[MGGAC] LaFe2Si (space group R3m, no. 160): density of states within about 0.4 eV of the Fermi energy = 0.677 states/eV per atom, spin polarisation in the vicinity of the Fermi level = -33.97 %, largest local magnetic moment (spin contribution) = 2.544 μB
[HSE] ScZrRuAg (space group P4mm, no. 99), neutral V_Ru defect, calculated in a cell of 32 atoms: density of states within about 0.4 eV of the Fermi energy = 0.600 states/eV per atom
[HSE12] Cu6BiO8 (space group Fm-3m, no. 225), neutral Cu_i defect, calculated in a cell of 30 atoms: density of states within about 0.4 eV of the Fermi energy = 0.364 states/eV per atom
[r²SCAN+SOC] Ir27AuRh4 (space group Cmmm, no. 65): density of states within about 0.4 eV of the Fermi energy = 0.964 states/eV per atom
[GAM] Ni5Cu3In4 (space group P3m1, no. 156), Pd_Cu defect (next to 5 In and 9 Ni), sublattice concentration 1/9: density of states within about 0.4 eV of the Fermi energy = 0.575 states/eV per atom
[GGA-PBEsol] HfPt4Ni3 (space group C2/m, no. 12) (remark: doubtful: it relaxed to a cell whose proportions differ from the given one's by over 8%): density of states within about 0.4 eV of the Fermi energy = 1.136 states/eV per atom, spin polarisation in the vicinity of the Fermi level = -24.58 %, largest local magnetic moment (spin contribution) = 0.447 μB
[r²SCAN-L] Ni2B (space group I4/mcm, no. 140), Ga_B defect, sublattice concentration 1/8: density of states within about 0.4 eV of the Fermi energy = 0.694 states/eV per atom
[r²SCAN] ThCr2Si2-type SrRh2As2, Sb_As defect, sublattice concentration 1/10: density of states within about 0.4 eV of the Fermi energy = 0.669 states/eV per atom
[HSE] Ge7Si4C (space group Cm), neutral Si-on-Ge antisite (site 4 of 7), 36-atom cell: density of states within about 0.4 eV of the Fermi energy = 0.039 states/eV per atom
[BEEF-vdW] LaYAl2 (space group Fm-3m, no. 225): density of states within about 0.4 eV of the Fermi energy = 0.480 states/eV per atom
[rMS-RPBEl] Nb3WMo4 (space group P4/mmm, no. 123), neutral V_Nb defect (site 1 of 2), calculated in a cell of 32 atoms: density of states within about 0.4 eV of the Fermi energy = 0.689 states/eV per atom
[HSE12s] In5N2As2Sb (space group Cm, no. 8), neutral V_N defect (site 1 of 2), calculated in a cell of 30 atoms: density of states within about 0.4 eV of the Fermi energy = 0.202 states/eV per atom
[r²SCAN] Y2PtPd3In2 (space group P3m1), Pb substituting for In (next to 6 Pd), 1 in 8: density of states within about 0.4 eV of the Fermi energy = 0.524 states/eV per atom
[r²SCAN] CoCuAl3 (space group R3m): density of states within about 0.4 eV of the Fermi energy = 0.433 states/eV per atom, spin polarisation in the vicinity of the Fermi level = -26.45 %, largest local magnetic moment (spin contribution) = 1.713 μB
[GGA-PBEsol] Nb12PtSn3 (space group Pmmm, no. 47), neutral V_Nb defect (site 5 of 5), calculated in a cell of 32 atoms: density of states within about 0.4 eV of the Fermi energy = 0.990 states/eV per atom
[r²SCAN] TaTiRu6 (space group Pmm2, no. 25): density of states within about 0.4 eV of the Fermi energy = 0.999 states/eV per atom
[r²SCAN] LiCu3MnSe4 (space group P-43m, no. 215), neutral Cu_Mn defect, calculated in a cell of 36 atoms: density of states within about 0.4 eV of the Fermi energy = 0.549 states/eV per atom, spin polarisation in the vicinity of the Fermi level = 36.05 %, net μ_spin per cell = 7.887 μB, largest local magnetic moment (spin contribution) = 3.512 μB
[HSE] ZrBi (space group P213), neutral N interstitial, 32-atom cell: density of states within about 0.4 eV of the Fermi energy = 0.376 states/eV per atom
[rVV10] Ti8Ru3Pd (space group P4/mmm, no. 123), neutral V_Ru defect (site 2 of 2), calculated in a cell of 48 atoms: density of states within about 0.4 eV of the Fermi energy = 0.941 states/eV per atom
[GGA-PBEsol] Pd4Pt2AlIn (space group I4/mmm, no. 139): density of states within about 0.4 eV of the Fermi energy = 0.749 states/eV per atom, Hill shear modulus = 63.60 GPa, VRH-averaged elastic modulus E = 172.6 GPa, Γ-point frequency of the computational cell's topmost phonon branch = 230.5 cm⁻¹, formation energy referenced to the Fm-3m phases of Pd6AlIn and Pt6AlIn = -2.408 meV atom⁻¹, Poisson's ratio (Voigt–Reuss–Hill average) = 0.357
[r²SCAN+rVV10] NbW3Se5Te3 (space group Cm), neutral Te vacancy (site 3 of 3), 24-atom cell: density of states within about 0.4 eV of the Fermi energy = 0.356 states/eV per atom
[HSE] AuSn2Sb (space group R-3m, no. 166): density of states within about 0.4 eV of the Fermi energy = 0.385 states/eV per atom
[GGA-PBEsol] Ba2FeNbO6 (space group P4/mmm, no. 123), Hf_Nb defect, sublattice concentration 1/4 (remark: not the ground state): density of states within about 0.4 eV of the Fermi energy = 0.212 states/eV per atom, spin polarisation in the vicinity of the Fermi level = -42.15 %, largest local magnetic moment (spin contribution) = 3.435 μB
[r²SCAN] Heusler MnCo2Sn, Pt_Sn defect, sublattice concentration 1/8: density of states within about 0.4 eV of the Fermi energy = 0.488 states/eV per atom, spin polarisation in the vicinity of the Fermi level = -3.90 %, net μ_spin per cell = 46.17 μB, largest local magnetic moment (spin contribution) = 3.517 μB
[optB86b-vdW] CoAuSn2 (space group P-3m1, no. 164): density of states within about 0.4 eV of the Fermi energy = 0.599 states/eV per atom
[rVV10] W2V2S5Se3 (space group P3m1, no. 156), P_S defect (site 1 of 5), dopant: P, 20%: density of states within about 0.4 eV of the Fermi energy = 0.354 states/eV per atom, spin polarisation in the vicinity of the Fermi level = -8.85 %, net μ_spin per cell = 1.082 μB, largest local magnetic moment (spin contribution) = 0.818 μB
[HSE] MoPt4 (space group C2/m): density of states within about 0.4 eV of the Fermi energy = 0.660 states/eV per atom
[r²SCAN+SOC] B11 TiAu, Re_Ti defect, sublattice concentration 1/16: density of states within about 0.4 eV of the Fermi energy = 0.569 states/eV per atom
[HSE12s] Cu5Sn (space group F-43m, no. 216): density of states within about 0.4 eV of the Fermi energy = 0.322 states/eV per atom
[r²SCAN] MgGa3 (space group Pm-3m, no. 221) (remark: doubtful): density of states within about 0.4 eV of the Fermi energy = 0.387 states/eV per atom
[vdW-DF-cx] NbRuCoAg (space group Pmmm): density of states within about 0.4 eV of the Fermi energy = 0.748 states/eV per atom, largest local magnetic moment (spin contribution) = 0.715 μB
[DFT-LDA] CsKAg2F6 (space group I422, no. 97): density of states within about 0.4 eV of the Fermi energy = 0.264 states/eV per atom